Simulation summary

Pb$_2$TeSe in R-3m, no. 166 by r²SCAN → mass density 8.04 g/cm³, E$_{hull}$ (compound itself excluded from the hull) 9 meV atom⁻¹, cohesive energy per atom 3.19 eV/atom
CuMn$_2$O$_5$ in C2/c, no. 15 by Meep, on r²SCAN+U with the gap of HSE06 → extinction ratio of the wire grid at 193 nm 20.4 dB, wire grid polarizer transmission (193 nm) 28 %
L11 PdAg by r²SCAN → total magnetic moment per atom 0.00 μ_B/atom
SnGe$_2$O$_6$ in P4$_2$/mnm, no. 136 by HSE06 → theoretical smallest valence-to-conduction band separation at the same k-point 3.30 eV, mass density 6.54 g/cm³, E$_{hull}$ (compound itself excluded from the hull) 36 meV atom⁻¹
NiV2O6 in C2/c by r²SCAN+U (remark: the magnetic order is undecided) → total magnetic moment per atom 0.22 μ_B/atom
K$_2$ThS$_3$ in C2/m, no. 12 by perturbation theory (r²SCAN) → ε$_∞$ used in AMSET 4.1
SrCa$_3$Sn$_4$O$_{12}$ in Pm, no. 6 by at 0 K, r²SCAN+rVV10 → maximum clamped Pockels coefficient r^S 0.27 pm/V, maximum clamped electro-optic figure of merit n³r 2.1 pm/V, maximum clamped electro-optic figure of merit n³r/ε (ε along the field) 0.15 pm/V
orthorhombic dicalcium silicide in Pnma, no. 62 by AMSET (on HSE06's bands) → photodiode electron mobility μ$_n$ 202.2 cm² V⁻¹ s⁻¹, hole mobility in the photodiode 76.8 cm² V⁻¹ s⁻¹
Cd$_2$GeO$_4$ (cadmium orthogermanate) in Pnma, no. 62, (310) slab by r²SCAN → specific surface energy 0.72 J/m2
Cu$_5$Ge in P-62m, no. 189 by r²SCAN → bulk elastic modulus 152 GPa
BaLaSn in I4/mmm, no. 139 by r²SCAN → total magnetic moment per atom 0.00 μ_B/atom
W$_2$Si in I4/mcm, no. 140 by r²SCAN → hyperbolic bandwidth 0.00 eV, CIELAB chroma 0.0, L* colour parameter 77, color coordinate a* 0.00, b* value 0.0, plasma energy (minimum over polarisation directions) 4.81 eV